Compound	Theory	Remark	log10 of the first-order rate coefficient at the high-pressure limit, in s⁻¹, at 200 °C	log10 of the first-order rate coefficient at the high-pressure limit, in s⁻¹, at 300 °C	log10 of the first-order rate coefficient at the high-pressure limit, in s⁻¹, at 400 °C
gas-phase reaction As(OEt)3 → As(OH)(OEt)2 + C2H4	transition-state theory on CCSD(T)//PBE0-D3(BJ)	not checked against measurements	-14.9	-10.0	-6.5
the gas-phase reaction Ta(tBu)F4 → TaHF4 + Me2C=CH2	transition-state theory on PBE0-D3(BJ)	not checked against measurements	-2.5	0.1	2.0